First-principles data

1. LiBSnO₄ (space group I4̄): MACE-MPA-0+D3(BJ) (machine-learned potential) shear modulus (VRH average) 34.30 GPa, Young's modulus E in the Hill approximation 90.07 GPa, elastic stiffness c11 141.2 GPa, elastic stiffness c12 48.75 GPa, elastic stiffness c13 64.01 GPa, elastic stiffness c33 94.56 GPa
2. Na₂AuBr (space group Fm3̄m): DFT (PBEsol) B_0 25 GPa
3. vanadium monoxide (space group P4/nmm): DFT (r2SCAN) lowest optical-branch frequency at the BZ center (negative for an imaginary mode) 156.5 1/cm
4. L12 NbRu₃, -0.8% (111) biaxial strain: PET-OMat-S (machine-learned potential) lowest optical-branch frequency at the BZ center (negative for an imaginary mode) 116.5 1/cm
5. HgCd4SSe4 (space group R3m): DFT (PBEsol) lowest optical-branch frequency at the BZ center (negative for an imaginary mode) 20.13 1/cm
6. HfRhCuSi2 (space group F222): DFT (r2SCAN) a-axis lattice constant 5.298 Å, b-axis length 5.297 Å, c-axis length 10.34 Å, ρ_calc 9.184 g/cm³, average nearest-neighbor distance 2.436 Å, average distance from Hf to its 16 nearest neighbors 3.038 Å
7. moganite (SiO2) (space group C2/c), +0.5% biaxial strain in the (010) plane: DFT (r2SCAN) longest center-to-vertex distance in the O coordination polyhedron 1.620 Å, lattice strain Δd/d_0 of the (010) planes 0.057 %
8. Cs₂KRbAgAuP₂ (space group P1): DFT (r2SCAN) mean atomic volume 32.3 Å³ per atom
9. K₂Zn₂STe₂ (space group C2/m): DFT (r2SCAN) mean nearest-neighbor distance d_NN(Zn) 2.283 Å
10. TaV₂Pd₉ (space group P3̄m1): SevenNet-0 (machine-learned potential) shear modulus (VRH average) 49.93 GPa, Young's modulus E in the Hill approximation 135.8 GPa, largest normal-mode wavenumber at the simulation cell's Brillouin-zone center 200.9 1/cm, VPd₃–TaPd₃ mixing energy (Pm3̄m endmembers as reference) -26.59 meV/atom, ν_H 0.360, longitudinal sound velocity v_l (polycrystalline) 4.492 km/s
11. CdZnSnO₄ (space group Imma): DFT (r2SCAN) a-axis lattice constant 6.171 Å, b-axis length 6.388 Å, c-axis length 9.066 Å, ρ_calc 6.700 g/cm³, average nearest-neighbor distance 2.055 Å
12. Cu₂SnSiO₆ (space group Pmm2), +2.25% [100]/[010] shear strain: PBEsol+U (remark: not the ground state; doubtful: it relaxed to a cell whose proportions differ from the given one's by over 8%) net magnetic moment μ 0.20 μ_B/atom
13. RbPCl₆ (space group C2/m): AM05 formation enthalpy -0.92 eV atom⁻¹
14. Ag₃In₂GaO₆ (space group C2/m): DFT (PBEsol) lowest optical-branch frequency at the BZ center (negative for an imaginary mode) 56.59 1/cm
15. CuV2O6 (space group P-1), +1% uniaxial strain along [001], other dimensions held: MACE-MPA-0+D3(BJ) (machine-learned potential) E(ε) − E(0) 0.385 meV/atom, uniaxial stress (+ tensile, − compressive) 1.014 GPa
16. CaGeTe2 (space group R-3m), at 4 GPa: r2SCAN0 computed E_gap 2.63 eV